[transition-state theory on rev-vdW-DF2//r2SCAN+rVV10] amorphous Al₂O₃ with 7.2 OH/nm², Mo(CO)6 adsorbed on a full inhibitor layer of isopropanol (bound by iPrOH + OH* → C3H7O* + H2O; 3.6 per nm²), less one molecule per cell,, surface cell area 1.11 nm², p = 10 Pa (remark: not checked against measurements; one patch of a glass that a learned potential made; the slab has a lower form; with estimated vibrations): log10 of the equilibrium fractional coverage by the intact molecule, ignoring reactions (250 °C) = -8.6
[HSE06 ΔSCF] HfO2/SiO2 on Si(001), added C atom (bonded to 3 H at 1.08 to 1.09 Å and 1 Si at 1.86 Å; 0.3 Å into the amorphous SiO2 from the Si/SiO2 interface at the channel's upper face) at a Si dangling bond (backed by two Si and one O) with added CH3 (charge 0; 0.2 Å into the amorphous SiO2 from the Si/SiO2 interface at the channel's upper face) in a stack (remark: atoms' shifts narrowly missed their lab check; one small model of the interface): core-level C 1s binding energy (from the valence band maximum of Si, calibrated to one measured line) = 283.04 eV
[PBEsol (partly with r2SCAN force constants) + T-matrix and Boltzmann transport] GaN, Fe at the Ga position (Fe_Ga), charge state 0, 5 unpaired spins, defect concentration 1e20 cm⁻³, isotropic average (remark: the same calculation in r2SCAN missed its lab check; leaves out scattering by the defect's spin or reorientation): reduction of the lattice thermal conductivity at 300 K = 11 %, added thermal resistivity at 300 K = 0.57 m K/kW
[ωB97M-V//r2SCAN+rVV10] β-Si₃N₄(0001) terminated with 6.0 NH₂ and 6.0 NH groups per nm², reaction N-TaCl4* + NH3 → N-TaCl3(NH2)* + HCl (co-reactant's ligand exchange; following N-H* + TaCl5 → N-TaCl4* + HCl; the grafted Ta is bonded to one N of the surface; one surface proton has also moved), A = 1.50 nm² per surface cell (remark: r2SCAN+rVV10 missed its lab check on barriers; other bonds change too; the saddle may be that of another motion): overall barrier (largest rise from any state to a later one, desorption included) = 1.84 eV
[LAK + Boltzmann transport with a constant mean free path] CsCl-type LaZn (Pm-3m), r2SCAN structure (remark: the same calculation in r2SCAN missed its lab check; the lattice has imaginary phonons at 295 K in one or more functionals): ordinary weak-field Hall coefficient at 295 K (negative if electron-like) = -1.03 ×10⁻¹⁰ m³/C
[r2SCAN+rVV10] restructured amorphous SiO₂ surface bearing OH groups following uptake of 4.1 HCl per nm², surface area of 1.45 nm² per cell (remark: a rebuilt layer, which a real surface needn't reach; one patch of a glass that a learned potential made): mean Bader charge before the modification (surface O bonded to 1 H of the added atoms) = -1.68 e, mean Bader charge after the modification (surface O bonded to 1 H of the added atoms) = -1.47 e, mean length of the intact back bonds to Si before the modification (surface O bonded to 1 H of the added atoms) = 1.631 Å, mean length of the intact back bonds to Si after the modification (surface O bonded to 1 H of the added atoms) = 1.628 Å
[RPBE//r2SCAN+rVV10] Mo(110) with 3.6×10¹⁴ cm⁻² F adsorbed on the terrace, etch step *MoF + *F → MoF2(g) (the Mo is an adatom, and takes F from the terrace), surface area of 1.12 nm² per cell (remark: not checked against measurements): reaction energy (to the adsorbed products, before desorption) = 0.30 eV, reaction energy (to the adsorbed product in its lowest form found) = -0.14 eV
[HSE06 hybrid DFT] SiO₂ on (110)-oriented Si, Si atom (bonded to 4 Si at 2.36 to 2.52 Å; 3.5 Å from the defect's centre; 8.5 Å into the Si from the interface) at a Si vacancy (charge 0; 6.7 Å into the Si from the interface) in a stack (remark: one small model of the interface): intrinsic-atomic-orbital (IAO) charge of Si (ground state) = 0.00 e
[ωB97X-D3(BJ)] gaseous Rh(allyl)2⁻, singlet, anion of: bis(allyl)rhodium: shortest Rh-C distance (center to ligand) = 2.067 Å, longest Rh-C distance (center to ligand) = 2.156 Å, allyl-Rh-allyl angle = 179 degrees
[RPBE on r2SCAN geometries] Al on W's site in amorphous WN, mean over sites (remark: not checked against measurements; a learned potential made the glass; only 1 site gave a value; sites were chosen for an easy hop of the host's atom): binding energy to a neighbouring W vacancy (positive if they attract) = -0.59 eV, activation energy of the vacancy hop relative to W's own (barrier difference less binding) = -0.98 eV
[r2SCAN+rVV10] a-Ta₂O₅, reaction Ta-O + HF → Ta-F + H-O of one molecule with one Ta-O bond, for the bond with the lowest-energy transition state found (remark: barely checked against measurements; a learned potential made the glass; probably about 0.2 eV too low, to judge by coupled cluster on molecules; the search is unsure in glasses with a metal; the molecule may have easier ways to react; the attacked bond doesn't fully break; includes the molecule's move from another atom, where it may react more easily): activation barrier (from the molecule's lowest state beside the bond) = 0.02 eV
[optB88-vdW//rev-vdW-DF2] NHNH(a) → 2 NH(a) over Ni(111) (remark: the same calculation in rev-vdW-DF2 missed its lab check): activation barrier from the adsorbed reactant = 0.45 eV, energy of the transition state relative to the gas-phase reactant = -1.41 eV
[PBEsol ΔSCF on r2SCAN geometries] amorphous Al₂O₃ sandwiched between TaN(001) electrodes, N atom (bonded to 1 Al at 1.76 Å and 4 Ta at 2.13 to 2.33 Å; 0.7 Å outside the electrode's outer plane) in a stack (remark: atoms' shifts narrowly missed their lab check; one small model of the interface; the stack has a lower, rebuilt form): core-level N 1s binding energy (from the Fermi level, calibrated to one measured line) = 397.92 eV, core-level N 1s binding-energy shift (relative to the mean line inside the electrode) = -0.34 eV, initial-state part of the N 1s shift (relative to the mean line inside the electrode) = -0.61 eV, final-state (screening) part of the N 1s shift (relative to the mean line inside the electrode) = 0.27 eV
[HSE06 on r2SCAN geometries] heavily doped Ge (Fd-3m) with As substituting for 1.56% of the host atoms (6.8×10²⁰ cm⁻³), periodically doped with neutral impurities, r2SCAN cell parameters from before doping, excluding SOC, CB edge read at the L point (remark: not checked against measurements): energy of the conduction valley at Γ relative to the band edge (undoped host) = -0.042 eV, change on doping in the energy of the conduction valley at Γ relative to the band edge = -0.016 eV, energy of the conduction valley at 0.81 of the way from Γ to X relative to the band edge (undoped host) = 0.322 eV, change on doping in the energy of the conduction valley at 0.81 of the way from Γ to X relative to the band edge = 0.018 eV
[DD-r2SCAN] C (Fd-3m), Mn on C's site, in its lowest form at each charge: transition level above valence band (0/-1) = 3.23 eV, pressure coefficient of the transition level's height above the valence band (0/-1) = 2 meV/GPa, pressure coefficient of the transition level's depth below the conduction band (0/-1) = 4 meV/GPa
[rev-vdW-DF2] reaction Al(MeCp)(CH3)* → Al(CH3)* + (MeCp)* on Al/Sc-terminated Al3Sc(111) (remark: this method puts whole depositions too far uphill): reaction energy (each species adsorbed separately) = -0.87 eV